rev-vdW-DF2 predicts that HCN on (110)-oriented tetragonal MoSi2 with a mixed Mo/Si terminating layer has a smallest bond length between C of the adsorbate and Si of the surface of 1.88 angstrom, a smallest bond length between C of the adsorbate and Mo of the surface of 2.22 angstrom, a smallest bond length between N of the adsorbate and Si of the surface of 1.80 angstrom, a smallest bond length between N of the adsorbate and Mo of the surface of 2.15 angstrom, a d_C–H of the adsorbed species of 1.10 angstrom and a d_C–N of the adsorbed species of 1.38 angstrom. rev-vdW-DF2 predicts that SiHCH2CHCH2* on Ni/Si-terminated NiSi(111) (remark: the surface itself rearranges) has a smallest bond length between C of the adsorbate and Si of the surface of 1.92 angstrom, a shortest Si_ads–Si_surf distance of 2.39 angstrom, a smallest bond length between Si of the adsorbate and Ni of the surface of 2.41 angstrom, a maximum C-C bond length within the adsorbate of 1.54 angstrom, a d_C–Si of the adsorbed species of 1.92 angstrom and a d_Si–H of the adsorbed species of 1.51 angstrom. rev-vdW-DF2 gives CH3CCHC* on Co/Si-terminated CoSi2(110) a smallest bond length between C of the adsorbate and Si of the surface of 1.86 angstrom, a smallest bond length between C of the adsorbate and Co of the surface of 1.90 angstrom, a maximum C-C bond length within the adsorbate of 1.52 angstrom and a d_C–H of the adsorbed species of 1.10 angstrom. rev-vdW-DF2 predicts that adsorbed CH2C on the Si termination of C49-TiSi2(021) (indexed with a < c < b) has a smallest bond length between C of the adsorbate and Si of the surface of 1.84 angstrom, a smallest bond length between C of the adsorbate and Ti of the surface of 2.28 angstrom, a d(C–C) in the adsorbate of 1.51 angstrom and a d_C–H of the adsorbed species of 1.10 angstrom. rev-vdW-DF2 gives cyclo-[CCHCHCHCH] on Si-terminated NiSi2(111) a smallest bond length between C of the adsorbate and Si of the surface of 1.90 angstrom, a smallest bond length between C of the adsorbate and Ni of the surface of 2.07 angstrom, a maximum C-C bond length within the adsorbate of 1.52 angstrom and a maximum C-H bond length within the adsorbate of 1.10 angstrom.